Computed values

Task: estimate the the study of adsorption in HSE06+D4 (starting from r2SCAN's structures) result for the SrCdHf2O6 (010) surface [Pmc21, orthorhombic].
Answer: fluorine adsorption energy E_ads at the HSE06-D4 level 0.44 eV

Task: estimate the the study of adsorption in HSE06+D4 (starting from r2SCAN's structures) result for the Th7Zr3O20 (001) surface [P-1, triclinic].
Answer: fluorine adsorption energy E_ads at the HSE06-D4 level 1.50 eV

Q: What does the study of adsorption in HSE06+D4 (starting from r2SCAN's structures) give for the (112) surface of Hf3ZrO8 [I-42m] (remark: on one of two sides that nearly tie)?
A: The fluorine adsorption energy E_ads at the HSE06-D4 level is 0.71 eV.

Q: What does the study of adsorption in HSE06+D4 (starting from r2SCAN's structures) give for the BaAl2HfO6 (001) surface [C2/c, monoclinic]?
A: The fluorine adsorption energy E_ads at the HSE06-D4 level is 2.40 eV.

Task: estimate the the study of adsorption in HSE06+D4 (starting from r2SCAN's structures) result for the Ba3Hf2O7 (001) surface [I4/mmm, tetragonal] (slab: large).
Answer: fluorine adsorption energy E_ads at the HSE06-D4 level 0.89 eV

Task: estimate the the study of adsorption in HSE06+D4 (starting from r2SCAN's structures) result for the SrBe4O5 (100) surface [C2, monoclinic].
Answer: fluorine adsorption energy E_ads at the HSE06-D4 level -2.49 eV

Task: estimate the the study of adsorption in HSE06+D4 (starting from r2SCAN's structures) result for the orthorhombic perovskite CaHfO3 (001) surface.
Answer: fluorine adsorption energy E_ads at the HSE06-D4 level 0.39 eV

Q: What does the study of adsorption in HSE06+D4 (starting from r2SCAN's structures) give for the (0001) surface of ZnZrO3 [R-3] (slab: large)?
A: The fluorine adsorption energy E_ads at the HSE06-D4 level is 2.39 eV.